Calculated properties

crystal & space group & system & functional & remark & result \\
\hline
Lu4Ru7Ge6 & Im-3m & r2SCAN structure & LAK & - & areal ballistic conductance for transport normal to the (001) plane 0.294 ×10¹⁵ S/m²; areal ballistic conductance for transport normal to the (110) plane 0.303 ×10¹⁵ S/m²; areal ballistic conductance for transport normal to the (111) plane 0.304 ×10¹⁵ S/m² \\
Y$_3$Ni$_6$Ga$_2$ & Im$\bar{3}$m & r2SCAN structure & LAK & - & areal ballistic conductance for transport normal to the (001) plane 0.278 ×10¹⁵ S/m²; areal ballistic conductance for transport normal to the (110) plane 0.284 ×10¹⁵ S/m²; areal ballistic conductance for transport normal to the (111) plane 0.287 ×10¹⁵ S/m² \\
Ba5Pb3 & I4/mcm & r2SCAN structure & PBEsol & the structure isn't fully relaxed & areal ballistic conductance for transport normal to the (001) plane 0.0395 ×10¹⁵ S/m²; areal ballistic conductance for transport normal to the (100) plane 0.0803 ×10¹⁵ S/m²; areal ballistic conductance for transport normal to the (110) plane 0.0827 ×10¹⁵ S/m²; areal ballistic conductance for transport normal to the (101) plane 0.0764 ×10¹⁵ S/m²; areal ballistic conductance for transport normal to the (111) plane 0.0797 ×10¹⁵ S/m² \\
NaHg & Cmcm & r2SCAN structure, axes c < a < b & PBEsol & - & areal ballistic conductance for transport normal to the (001) plane 0.485 ×10¹⁵ S/m²; areal ballistic conductance for transport normal to the (100) plane 0.449 ×10¹⁵ S/m²; areal ballistic conductance for transport normal to the (010) plane 0.284 ×10¹⁵ S/m²; areal ballistic conductance for transport normal to the (110) plane 0.416 ×10¹⁵ S/m²; areal ballistic conductance for transport normal to the (101) plane 0.497 ×10¹⁵ S/m²; areal ballistic conductance for transport normal to the (011) plane 0.458 ×10¹⁵ S/m² \\
NaCu$_4$Sb$_2$ & R$\bar{3}$m & r2SCAN structure & HSE06 & - & areal ballistic conductance for transport normal to the (0001) plane 0.0383 ×10¹⁵ S/m²; areal ballistic conductance for transport normal to the (10$\bar{1}$0) plane 0.447 ×10¹⁵ S/m²; areal ballistic conductance for transport normal to the (11$\bar{2}$0) plane 0.421 ×10¹⁵ S/m²; areal ballistic conductance for transport normal to the (10$\bar{1}$1) plane 0.443 ×10¹⁵ S/m² \\
CsCl-type RhBe & - & - & PBEsol & not checked against measurements & areal ballistic conductance for transport normal to the (001) plane 1.41 ×10¹⁵ S/m²; areal ballistic conductance for transport normal to the (110) plane 1.44 ×10¹⁵ S/m²; areal ballistic conductance for transport normal to the (111) plane 1.45 ×10¹⁵ S/m²; average Sharvin conductance per unit area over all plane orientations 1.43 ×10¹⁵ S/m² \\
CaSn$_3$ & Pm$\bar{3}$m & r2SCAN structure & PBEsol & the lattice has imaginary phonons at 295 K in one or more functionals & areal ballistic conductance for transport normal to the (001) plane 0.346 ×10¹⁵ S/m²; areal ballistic conductance for transport normal to the (110) plane 0.360 ×10¹⁵ S/m²; areal ballistic conductance for transport normal to the (111) plane 0.361 ×10¹⁵ S/m² \\
ZrPdSb & Pnma & r2SCAN structure, axes b < a < c & r²SCAN + spin-orbit coupling & - & areal ballistic conductance for transport normal to the (001) plane 0.252 ×10¹⁵ S/m²; areal ballistic conductance for transport normal to the (100) plane 0.303 ×10¹⁵ S/m²; areal ballistic conductance for transport normal to the (010) plane 0.222 ×10¹⁵ S/m²; areal ballistic conductance for transport normal to the (110) plane 0.247 ×10¹⁵ S/m²; areal ballistic conductance for transport normal to the (101) plane 0.306 ×10¹⁵ S/m²; areal ballistic conductance for transport normal to the (011) plane 0.229 ×10¹⁵ S/m² \\